Computed values

Formula & Symmetry & Functional & Remark & Result \\
\hline
KFeP & P4/nmm, no. 129 & r2SCAN+rVV10 & - & site magnetic moment (max.) 2.79 Bohr magnetons; μ$_{0M}$ 0.00 T; magnetic energy difference ΔE = E$_{other}$ − E$_{FM}$ (lowest-energy other order) -372 meV per magnetic atom \\
EuYIn & P6$_{3}$/mmc, no. 194 & r²SCAN & - & site magnetic moment (max.) 6.99 Bohr magnetons; μ$_{0M}$ 0.93 T; magnitude of the spin polarisation P at the Fermi energy 35 %; magnetic energy difference ΔE = E$_{other}$ − E$_{FM}$ (lowest-energy other order) 14 meV per magnetic atom \\
Mn$_{3}$Co$_{4}$Ga & I4/mmm, no. 139 & r²SCAN & - & site magnetic moment (max.) 3.12 Bohr magnetons; μ$_{0M}$ 1.55 T; magnitude of the spin polarisation P at the Fermi energy 72 %; magnetic energy difference ΔE = E$_{other}$ − E$_{FM}$ (lowest-energy other order) 25 meV per magnetic atom \\
Y3Ga & Pm-3m & r²SCAN & - & site magnetic moment (max.) 0.38 Bohr magnetons; μ$_{0M}$ 0.18 T; magnitude of the spin polarisation P at the Fermi energy 43 %; magnetic energy difference ΔE = E$_{other}$ − E$_{FM}$ (lowest-energy other order) 13 meV per magnetic atom \\
W15Mo16Fe & F-43m & r²SCAN & the magnetic order is undecided & site magnetic moment (max.) 2.90 Bohr magnetons; μ$_{0M}$ 0.07 T; magnitude of the spin polarisation P at the Fermi energy 15 %; magnetic energy difference ΔE = E$_{other}$ − E$_{FM}$ (lowest-energy other order) 19 meV per magnetic atom \\
VNi$_{2}$Pt & P4/mmm, no. 123 & r²SCAN & the magnetic order is undecided & site magnetic moment (max.) 1.28 Bohr magnetons; μ$_{0M}$ 0.00 T; magnitude of the spin polarisation P at the Fermi energy 0.00 %; magnetic energy difference ΔE = E$_{other}$ − E$_{FM}$ (lowest-energy other order) -4 meV per magnetic atom \\
Ca$_{5}$MnO$_{6}$ & C2/m, no. 12 & r2SCAN+U & the magnetic order is undecided & site magnetic moment (max.) 4.36 Bohr magnetons; magnetic energy difference ΔE = E$_{other}$ − E$_{FM}$ (lowest-energy other order) 0.0 meV per magnetic atom \\
LiNiTe$_{2}$O$_{8}$ & P-1, no. 2 & r2SCAN+U & the magnetic order is undecided & site magnetic moment (max.) 1.06 Bohr magnetons; μ$_{0M}$ 0.09 T; magnetic energy difference ΔE = E$_{other}$ − E$_{FM}$ (lowest-energy other order) 0.0 meV per magnetic atom \\